Computed values

When CrCs2F6Rb (space group Fm-3m) is calculated with PBEsol, the bulk modulus B is 38 GPa.